Computed values

At the harmonic transition-state theory on rev-vdW-DF2 level, the elementary step Si3H8* → SiH3SiH2SiH2* + H* on NiSi(111) (Ni/Si termination, PF3 precoverage 2.6 nm⁻²) (1.16 nm² cell) (remark: this method missed its lab check on clean surfaces' barriers; any barrier to entering the layer is left out) shows a log10 of the reaction probability per collision from the gas (300 °C, if the layer doesn't block it) of -2.5.
At the harmonic transition-state theory on r2SCAN+rVV10//rev-vdW-DF2 level, the bond-breaking step HCOOH* → CHOH* + oxygen adatom on molybdenum (110) with a preadsorbed CH2CHCHCH2 density of 1.8 nm⁻² (1.12 nm² cell) (remark: the same calculation in rev-vdW-DF2 missed its lab check on clean surfaces' barriers; the layer has a lower arrangement that the search missed; the barrier may be too high, as the path starts above the reactants' lowest state; any barrier to entering the layer is left out) shows a log10 of the reaction probability per collision from the gas (300 °C, if the layer doesn't block it) of 0.0.
At the harmonic transition-state theory on r2SCAN+rVV10//rev-vdW-DF2 level, the reaction Ir(EtCp)(cod)* → Ir(cod)* + (EtCp)* on Ir(211) precovered with 7.7 NH per nm² (1.82 nm² cell, cod: 1,5-cyclooctadiene) (remark: the same calculation in rev-vdW-DF2 missed its lab check on clean surfaces' barriers; the saddle has no imaginary mode on a rigid slab; any barrier to entering the layer is left out; DFT didn't follow the whole path; may be too fast, as any rise to the separated fragments isn't counted) shows a log10 of the reaction probability per collision from the gas (300 °C, if the layer doesn't block it) of -3.7.
At the harmonic transition-state theory on RPBE//rev-vdW-DF2 level, the reaction SiH3N(CH3)2* → SiH2N(CH3)2* + H* on Si-terminated tetragonal WSi2(112) precovered with 14.5 F per nm² (1.24 nm² cell) (remark: the layer has a lower arrangement that the search missed; the surface itself rearranges; the layer rearranges into a higher form than its reference, and a lower one may exist; may include a further rebuilding of the surface; any barrier to entering the layer is left out; may be too fast, as any rise to the separated fragments isn't counted) shows a log10 of the reaction probability per collision from the gas (300 °C, if the layer doesn't block it) of -26.0.